DFT results

compound & method & decadic logarithm of the forward rate coefficient in s⁻¹ at 200 °C & decadic logarithm of the forward rate coefficient in s⁻¹ at 300 °C & decadic logarithm of the forward rate coefficient in s⁻¹ at 400 °C & log10 of the reverse rate constant in s⁻¹ at 300 °C, per site at unit coverages \\
\hline
the reaction CH2C(O)CHCCHC* → CHC(O)CHCCHC* + H* on Ru(0001) & harmonic transition-state theory on RPBE//rev-vdW-DF2 & 4.9 & 6.3 & 7.4 & 8.3 \\